* fluorine-terminated rutile SnO2(110) at 9.3 F nm⁻², reaction Sn* + 4 F* + Htfac(g) → Sn vacancy + SnF3(tfac)(g) + HF(g) (tfac = trifluoroacetylacetonate) at a top Sn atom (originally bonded to 5 O and 1 F), 1.29 nm² surface cell: ωB97M-V//r2SCAN+rVV10 (remark: r2SCAN+rVV10 missed its lab check on which materials etch; sensitive to the slab's thickness) overall reaction energy per atom removed 5.64 eV
* periodic bulk crystal of LiF (space group Fm-3m), etch reaction LiF(s) + CF3COOH(g) → Li(CF3COO)(g) + HF(g): RPBE//r2SCAN+rVV10 (remark: only r2SCAN+rVV10 has a lab check's verdict) overall reaction energy per atom removed 1.77 eV
* GaF3(01-12) at its fivefold site, reaction Ga* + 3 F* + 2 CH3CN(g) → Ga vacancy + GaF3(CH3CN)2(g) at a top Ga atom (originally bonded to 5 F), 2.01 nm² cell: RPBE//r2SCAN+rVV10 (remark: not checked against measurements) overall reaction energy per atom removed 1.27 eV
* fluorinated α-Al2O3 (0001) surface with an F coverage of 10.2 nm⁻², reaction Al* + 3 F* + 2 PEt3(g) → Al vacancy + AlF3(PEt3)2(g) at a top Al atom (originally bonded to 3 F and 3 O), for a reconstructed variant of the surface, lateral cell area 1.37 nm²: ωB97M-V//r2SCAN+rVV10 (remark: not checked against measurements; the surface has many rebuilt forms, and lower ones may exist) overall reaction energy per atom removed 2.38 eV
* m-ZrO2(-111), clean surface, reaction Zr* + 4 CH3SH(g) → Zr vacancy holding 4 H + Zr(SCH3)4(g) at a top Zr atom (originally bonded to 6 O), 1.33 nm² surface cell: HSE06-D3(BJ)//r2SCAN+rVV10 (remark: r2SCAN+rVV10 missed its lab check on which materials etch) overall reaction energy per atom removed 1.19 eV
* amorphous AlF3 model, reaction Al* + 3 F* + NH3(g) → Al vacancy + AlF3(NH3)(g) at a top Al atom (originally bonded to 5 F), 1.39 nm² surface cell: r2SCAN+rVV10 (remark: not checked against measurements; one site of one small amorphous model) overall reaction energy per atom removed 2.52 eV
* periodic bulk crystal of ScF3 (space group Pm-3m), etch reaction ScF3(s) + Hacnac(g) → ScF2(acnac)(g) + HF(g) (acnac = 4-iminopent-2-en-2-olate): ωB97M-V//r2SCAN+rVV10 (remark: only r2SCAN+rVV10 has a lab check's verdict) overall reaction energy per atom removed 3.14 eV
* periodic bulk crystal of CuCl (space group F-43m), etch reaction CuCl(s) + 2 NMe3(g) → CuCl(NMe3)2(g): HSE06-D3(BJ)//r2SCAN+rVV10 (remark: only r2SCAN+rVV10 has a lab check's verdict) overall reaction energy per atom removed 0.40 eV
* periodic bulk crystal of MgF2 (space group P42/mnm), etch reaction MgF2(s) + 2 HI(g) → MgI2(g) + 2 HF(g): rev-vdW-DF2//r2SCAN+rVV10 (remark: only r2SCAN+rVV10 has a lab check's verdict) overall reaction energy per atom removed 3.46 eV
* ZnF2(101) facet, reaction Zn* + 2 F* + 2 Hacac(g) → Zn vacancy + Zn(acac)2(g) + 2 HF(g) at a top Zn atom (originally bonded to 5 F), 1.32 nm² surface cell: RPBE//r2SCAN+rVV10 (remark: r2SCAN+rVV10 missed its lab check on which materials etch) overall reaction energy per atom removed 1.53 eV
* (10-14) CoCl2 with one additional CoCl2 unit, reaction Co* + 2 Cl* + CH3CN(g) → CoCl2(CH3CN)(g) at the added Co atom (originally bonded to 4 Cl), 1.49 nm² surface cell: HSE06-D3(BJ)//r2SCAN+rVV10 (remark: not checked against measurements) overall reaction energy per atom removed 0.50 eV
* bulk PdCl2 (space group Pnnm), etch reaction PdCl2(s) + 2 CF3COOH(g) → Pd(CF3COO)2(g) + 2 HCl(g): HSE06-D3(BJ)//r2SCAN+rVV10 (remark: only r2SCAN+rVV10 has a lab check's verdict) overall reaction energy per atom removed 2.89 eV
* HfF4(100) with one added HfF4 unit, reaction Hf* + 4 F* + 4 SiBr4(g) → HfBr4(g) + 4 SiFBr3(g) at the added Hf atom (originally bonded to 6 F), 1.52 nm² cell: rev-vdW-DF2//r2SCAN+rVV10 (remark: r2SCAN+rVV10 missed its lab check on which materials etch) overall reaction energy per atom removed 0.34 eV